Computed values

formula, space group, case, theory, remark, formation energy [eV]
WMo3S6Te2, Pm, "neutral Te interstitial, 24-atom cell, from the pure elements", PET-OMAD-S (machine-learned potential), doubtful: it includes the strain energy of another functional's geometry, 2.29
CoCr₂, I4/mmm, "neutral missing chromium atom (v_Cr), 27-atom cell, Co-rich", LDA, doubtful: it includes the strain energy of another functional's geometry, 3.03